First-principles data

We ran harmonic transition-state theory on r2SCAN+rVV10//rev-vdW-DF2 on the reaction of adsorbed Si2H6 with adsorbed chlorine to form adsorbed SiH3SiH2 and adsorbed HCl on Si/Ti-terminated C54-TiSi2(131), with cell axes ordered a < b < c (remark: the same calculation in rev-vdW-DF2 missed its lab check on barriers; only an estimate, as no saddle converged; a reactant or product has no intact minimum) and found that its log10 of the forward reaction rate per site in s⁻¹ at unit coverages and 200 °C is -11.1, its log10 of the forward reaction rate per site in s⁻¹ at unit coverages and 300 °C is -6.8 and its log10 of the forward reaction rate per site in s⁻¹ at unit coverages and 400 °C is -3.8.